monoclinic Er2FeSi2 (space group C2/m); r2SCAN meta-GGA; formation energy from the elements: -0.7 eV atom⁻¹
tetragonal ordered Sc0.25Ga0.75N5O14 (space group I-4); HSE06+D3; formation energy from the elements: -0.5 eV atom⁻¹
Mg8Sc15NbO32 (space group R-3m); PBE0; formation energy from the elements: -3.4 eV atom⁻¹
Y2TiN (space group Immm), no spin; r2SCAN meta-GGA; formation energy from the elements: -0.9 eV atom⁻¹